Simulation summary

crystal	case	functional	remark	result
amorphous oxide of In and Ga in the atomic ratio 2:1	In atom (with a share of the trapped electrons; neighbours O at 2.15, 2.22, 2.23 and 2.55 Å; nearest metal In at 3.05 Å; 1.82 Å from the defect) at an O vacancy with one H 4.3 Å away (charge -1; as H on metal; the missing O was bonded to 2 In and 1 Ga; the metals nearest to the vacant site are In at 1.8 Å, In at 2.0 Å, In at 2.2 Å, In at 2.3 Å and In at 3.8 Å)	LAK ΔSCF on r2SCAN geometries	not checked against measurements; a learned potential made the glass; it may ionize in a larger cell; metals trap two of the electrons, and in HSE06 such forms are almost never as stable as charge +1; without the cell's charged background, about 0.2 eV higher per unit of positive charge	core-level In 3d binding-energy shift (relative to its element's mean in the defect-free film) -0.15 eV
amorphous multicomponent oxide with In, Ga and Zn cations in a mole ratio of 1:4:1	In atom (with a share of the trapped electrons; neighbours O at 2.23, 2.24, 2.28, 2.36 and 2.45 Å; nearest metal Zn at 2.61 Å; 3.31 Å from the defect) at interstitial H (charge -1; as a hydroxyl; nearest metals Ga at 2.3 Å, Ga at 2.5 Å, Ga at 2.5 Å, Ga at 2.9 Å and In at 3.3 Å)	LAK ΔSCF on r2SCAN geometries	not checked against measurements; a learned potential made the glass; metals trap two of the electrons, and in HSE06 such forms are almost never as stable as charge +1; includes a lasting rearrangement of the glass; without the cell's charged background, about 0.2 eV higher per unit of positive charge	core-level In 3d binding-energy shift (relative to its element's mean in the defect-free film) -0.78 eV
amorphous multicomponent oxide with In, Ga and Zn cations in a mole ratio of 5:1:6	In atom (neighbours O at 2.08, 2.08, 2.09 and 2.41 Å; H at 1.71 Å; nearest metal Zn at 2.84 Å; 1.71 Å from the defect) at an O vacancy with one H 3.3 Å away (charge -1; as H on metal; the missing O was bonded to 2 In and 2 Zn; the metals nearest to the vacant site are In at 1.6 Å, Zn at 1.8 Å, Zn at 2.0 Å, Zn at 2.3 Å and Zn at 3.6 Å)	LAK ΔSCF on r2SCAN geometries	not checked against measurements; a learned potential made the glass; it may ionize in a larger cell; metals trap two of the electrons, and in HSE06 such forms are almost never as stable as charge +1; without the cell's charged background, about 0.2 eV higher per unit of positive charge	core-level In 3d binding-energy shift (relative to its element's mean in the defect-free film) -0.53 eV
amorphous SiO2 on amorphous InGaZnO4 (model 2)	In atom (bonded to 6 O at 2.01 to 2.48 Å; 1.6 Å from the defect's centre; 2.5 Å into the amorphous InGaZnO4 from the interface) at a Ga vacancy with added H (charge 0; 1.3 Å into the amorphous InGaZnO4 from the interface) in a stack	PBEsol ΔSCF on HSE06 geometries	atoms' shifts narrowly missed their lab check; one small model of the interface; includes a wider rearrangement of the stack; atoms move off their sites	core-level In 3d binding-energy shift (relative to the same atom without the defect) -0.74 eV; initial-state part of the In 3d shift (relative to the same atom without the defect) -0.55 eV; final-state (screening) part of the In 3d shift (relative to the same atom without the defect) -0.19 eV
amorphous In-Ga-Zn oxide (In:Ga:Zn = 3:1:1)	In atom (neighbours O at 2.09, 2.10, 2.28 and 2.29 Å; H at 1.91 Å; nearest metal Ga at 3.19 Å; 1.91 Å from the defect) at an O vacancy holding one H (charge +1; as H on metal; the missing O was bonded to 4 In; nearest metals In at 2.1 Å, In at 2.2 Å, In at 2.6 Å, In at 2.6 Å and In at 3.7 Å)	HSE06 ΔSCF on r2SCAN geometries	not checked against measurements; a learned potential made the glass; without the cell's charged background, about 0.2 eV higher per unit of positive charge	core-level In 3d binding-energy shift (relative to its element's mean in the defect-free film) 0.56 eV
amorphous oxide of In and Zn in the atomic ratio 1:5	In atom (with a share of the trapped electrons; neighbours O at 2.03, 2.26, 2.27 and 2.37 Å; nearest metal Zn at 2.72 Å; 5.41 Å from the defect) at interstitial H (charge -1; as a hydroxyl; nearest metals Zn at 2.4 Å, Zn at 2.4 Å, Zn at 2.6 Å, Zn at 2.8 Å and In at 2.9 Å)	HSE06 ΔSCF on r2SCAN geometries	not checked against measurements; a learned potential made the glass; it may ionize in a larger cell; metals trap two of the electrons, and in HSE06 such forms are almost never as stable as charge +1; without the cell's charged background, about 0.2 eV higher per unit of positive charge	core-level In 3d binding-energy shift (relative to its element's mean in the defect-free film) -0.92 eV
amorphous oxide of In and Ga in the atomic ratio 3:1	In atom (neighbours O at 2.11, 2.14, 2.20, 2.21 and 2.39 Å; H at 1.85 Å; nearest metal Ga at 3.23 Å; 1.85 Å from the defect) at an O vacancy holding two H (charge 0; as two H on metals; the missing O was bonded to 3 In and 1 Ga; nearest metals Ga at 2.1 Å, In at 2.2 Å, In at 2.2 Å, In at 2.3 Å and In at 3.6 Å)	HSE06 ΔSCF on r2SCAN geometries	not checked against measurements; a learned potential made the glass	core-level In 3d binding-energy shift (relative to its element's mean in the defect-free film) -0.38 eV
amorphous In-Zn oxide (In:Zn = 1:2)	In atom (with a share of the trapped electrons; neighbours O at 2.18, 2.21, 2.22 and 2.35 Å; nearest metal Zn at 2.65 Å; 1.7 Å from the defect) at an O vacancy (charge 0; the missing O was bonded to 2 In and 2 Zn; nearest metals In at 1.7 Å, Zn at 2.1 Å, Zn at 2.4 Å, In at 2.6 Å and Zn at 3.2 Å)	LAK ΔSCF on r2SCAN geometries	not checked against measurements; a learned potential made the glass; it may ionize in a larger cell	core-level In 3d binding-energy shift (relative to its element's mean in the defect-free film) -0.35 eV
amorphous oxide of In and Zn in the atomic ratio 5:1	In atom (neighbours O at 2.01, 2.07, 2.08 and 2.13 Å; nearest metal In at 3.42 Å; 2.41 Å from the defect) at an O vacancy (charge +2; the missing O was bonded to 4 In; nearest metals In at 2.4 Å, In at 2.4 Å, In at 2.6 Å, In at 2.7 Å and In at 3.6 Å)	HSE06 ΔSCF on r2SCAN geometries	not checked against measurements; a learned potential made the glass; without the cell's charged background, about 0.2 eV higher per unit of positive charge	core-level In 3d binding-energy shift (relative to its element's mean in the defect-free film) 0.49 eV
amorphous In-Ga-Zn oxide (In:Ga:Zn = 10:1:1)	In atom (neighbours O at 2.07, 2.10, 2.25, 2.25, 2.26 and 2.39 Å; nearest metal Zn at 3.14 Å), defect-free, quenched sample 7	HSE06 ΔSCF on r2SCAN geometries	not checked against measurements; a learned potential made the glass	core-level In 3d binding-energy shift (relative to its element's mean in the defect-free film) 0.13 eV
amorphous oxide of In and Ga in the atomic ratio 1:1	In atom (neighbours O at 2.09, 2.11, 2.25 and 2.35 Å; H at 1.73 Å; nearest metal In at 3.15 Å; 1.73 Å from the defect) at an O vacancy with one H 2.5 Å away (charge -1; as H on metal; the missing O was bonded to 3 In; the metals nearest to the vacant site are In at 1.6 Å, In at 1.9 Å, In at 2.2 Å, Ga at 3.2 Å and In at 3.5 Å)	r2SCAN ΔSCF	not checked against measurements; a learned potential made the glass; metals trap two of the electrons, and in HSE06 such forms are almost never as stable as charge +1; without the cell's charged background, about 0.2 eV higher per unit of positive charge	core-level In 3d binding-energy shift (relative to its element's mean in the defect-free film) -0.29 eV
a-InGaZnO₄	In atom (neighbours O at 2.05, 2.06, 2.07 and 2.13 Å; nearest metal Ga at 3.17 Å; 2.19 Å from the defect) at an O vacancy (charge +2; the missing O was bonded to 3 In; nearest metals In at 2.1 Å, In at 2.2 Å, In at 2.4 Å, Ga at 3.2 Å and In at 3.3 Å)	r2SCAN ΔSCF	not checked against measurements; a learned potential made the glass; without the cell's charged background, about 0.2 eV higher per unit of positive charge	core-level In 3d binding-energy shift (relative to its element's mean in the defect-free film) 0.65 eV